Simulation summary

Within DFT (r2SCAN), K3NaCu2F9 (space group P-3m1) is found to have a closest Cu–F contact distance of 1.90 Å, a closest Na–F contact distance of 2.19 Å and a closest K–F contact distance of 2.81 Å. monoclinic Sr$_{3}$CaU$_{2}$N$_{6}$ (space group No. 12) was studied in DFT (r2SCAN), where its closest U–N contact distance equals 2.11 Å, its closest Ca–N contact distance equals 2.51 Å and its closest Sr–N contact distance equals 2.58 Å. Within DFT (r2SCAN), orthorhombic Li$_{3}$TcO$_{4}$ (space group No. 59) is found to have a closest Tc–O contact distance of 1.83 Å and a closest Li–O contact distance of 1.99 Å. tetragonal YSc$_{2}$Au$_{3}$ (space group No. 123) was studied in DFT (r2SCAN), where its closest Sc–Au contact distance equals 2.89 Å and its closest Y–Au contact distance equals 3.13 Å. trigonal Np$_{2}$PON (space group No. 156) was studied in DFT (r2SCAN), where its closest Np–O contact distance equals 2.30 Å, its closest Np–N contact distance equals 2.31 Å and its closest Np–P contact distance equals 2.86 Å. hexagonal Pd$_{6}$Zn$_{2}$Si (space group No. 189) was studied in DFT (r2SCAN), where its closest Pd–Si contact distance equals 2.38 Å and its closest Pd–Zn contact distance equals 2.64 Å. Within DFT (r2SCAN), orthorhombic Hf$_{2}$Ni$_{3}$Al$_{5}$ (space group No. 36) is found to have a closest Ni–Al contact distance of 2.37 Å and a closest Hf–Ni contact distance of 2.59 Å. Within DFT (r2SCAN), hexagonal Hf$_{4}$SiC$_{2}$As (space group No. 187) is found to have a closest Hf–C contact distance of 2.30 Å, a closest Hf–As contact distance of 2.71 Å and a closest Hf–Si contact distance of 2.81 Å. Within DFT (r2SCAN), cubic Ce$_{2}$Ni$_{21}$B$_{6}$ (space group No. 225) is found to have a closest Ni–B contact distance of 2.08 Å, a nearest-neighbour Ni–Ni distance of 2.40 Å and a closest Ce–Ni contact distance of 2.51 Å. triclinic Fe$_{5}$Co$_{2}$ (space group No. 2) was studied in DFT (r2SCAN), where its closest Fe–Co contact distance equals 2.44 Å. tetragonal Ca$_{5}$Ag$_{3}$ (space group No. 140) was studied in DFT (r2SCAN), where its nearest-neighbour Ag–Ag distance equals 2.81 Å and its closest Ca–Ag contact distance equals 3.14 Å. Within DFT (r2SCAN), trigonal YCu$_{2}$AgP$_{2}$ (space group No. 164) is found to have a closest Cu–P contact distance of 2.31 Å, a closest Cu–Ag contact distance of 2.76 Å and a closest Y–P contact distance of 2.87 Å. MgRh3In2 (space group P4/mmm) was studied in DFT (r2SCAN), where its closest Mg–Rh contact distance equals 2.73 Å and its closest Rh–In contact distance equals 2.73 Å. monoclinic Cs$_{2}$Li$_{2}$SnCl$_{6}$ (space group No. 12) was studied in r2SCAN+rVV10, where its closest Li–Cl contact distance equals 2.23 Å, its closest Sn–Cl contact distance equals 2.82 Å and its closest Cs–Cl contact distance equals 3.47 Å. Within r2SCAN+U+rVV10, RbMnGeBr5 (space group C2/c) is found to have a closest Mn–Br contact distance of 2.50 Å, a closest Ge–Br contact distance of 2.70 Å and a closest Rb–Br contact distance of 3.35 Å. Within DFT (r2SCAN), Sr3InSn3 (space group C2/m) is found to have a nearest-neighbour Sn–Sn distance of 2.96 Å, a closest In–Sn contact distance of 2.97 Å, a closest Sr–Sn contact distance of 3.34 Å and a closest Sr–In contact distance of 3.48 Å. tetragonal LaNiIn$_{6}$ (space group No. 123) was studied in DFT (r2SCAN), where its nearest-neighbour In–In distance equals 2.71 Å, its closest Ni–In contact distance equals 2.72 Å and its closest La–In contact distance equals 3.52 Å. Within DFT (r2SCAN), orthorhombic AgCu$_{2}$F$_{5}$ (space group No. 63) is found to have a closest Cu–F contact distance of 1.89 Å and a closest Ag–F contact distance of 2.36 Å. orthorhombic Ca$_{3}$Ir$_{2}$Ga$_{2}$ (space group No. 57) was studied in DFT (r2SCAN), where its closest Ir–Ga contact distance equals 2.48 Å, its closest Ca–Ga contact distance equals 2.93 Å and its closest Ca–Ir contact distance equals 2.95 Å. beta-sodium monouranate (space group No. 61) was studied in DFT (r2SCAN), where its closest U–O contact distance equals 1.92 Å and its closest Na–O contact distance equals 2.29 Å. hexagonal FrUSe$_{2}$ (space group No. 194) was studied in r2SCAN+rVV10, where its closest U–Se contact distance equals 2.97 Å and its closest Fr–Se contact distance equals 3.65 Å. tetragonal Ti$_{2}$Pt$_{2}$Cu (space group No. 127) was studied in DFT (r2SCAN), where its closest Ti–Pt contact distance equals 2.54 Å and its closest Pt–Cu contact distance equals 2.84 Å. Within DFT (r2SCAN), orthorhombic YNi$_{2}$Zn (space group No. 51) is found to have a nearest-neighbour Ni–Ni distance of 2.44 Å, a closest Ni–Zn contact distance of 2.45 Å and a closest Y–Ni contact distance of 2.70 Å. monoclinic Ba$_{3}$SrAg (space group No. 11) was studied in DFT (r2SCAN), where its closest Sr–Ag contact distance equals 3.22 Å and its closest Ba–Ag contact distance equals 3.39 Å. hexagonal KVBr$_{3}$ (space group No. 194) was studied in r2SCAN+U+rVV10, where its closest V–Br contact distance equals 2.63 Å and its closest K–Br contact distance equals 3.66 Å. Within r2SCAN+rVV10, orthorhombic Sr$_{6}$Bi$_{3}$O (space group No. 36) is found to have a closest Sr–O contact distance of 2.39 Å and a closest Sr–Bi contact distance of 3.28 Å. orthorhombic Cs$_{2}$RbAlSb$_{2}$ (space group No. 72) was studied in r2SCAN+rVV10, where its closest Al–Sb contact distance equals 2.76 Å, its closest Rb–Sb contact distance equals 3.59 Å and its closest Cs–Sb contact distance equals 3.72 Å. orthorhombic KRhNp$_{2}$S$_{4}$ (space group No. 63) was studied in DFT (r2SCAN), where its closest Rh–S contact distance equals 2.33 Å, its closest Np–S contact distance equals 2.73 Å and its closest K–S contact distance equals 3.14 Å. orthorhombic ScZr$_{2}$TiCo$_{2}$ (space group No. 72) was studied in DFT (r2SCAN), where its closest Zr–Co contact distance equals 2.35 Å, its closest Ti–Co contact distance equals 2.45 Å and its closest Sc–Co contact distance equals 2.62 Å. hexagonal La$_{2}$RhSi$_{3}$ (space group No. 191) was studied in DFT (r2SCAN), where its closest Rh–Si contact distance equals 2.39 Å and its closest La–Si contact distance equals 3.24 Å. orthorhombic LuCuGa$_{2}$ (space group No. 63) was studied in DFT (r2SCAN), where its closest Cu–Ga contact distance equals 2.56 Å and its closest Lu–Cu contact distance equals 2.86 Å. Within DFT (r2SCAN), tetragonal ThSc$_{4}$Mg$_{3}$ (space group No. 123) is found to have a closest Sc–Mg contact distance of 3.10 Å and a closest Th–Sc contact distance of 3.36 Å.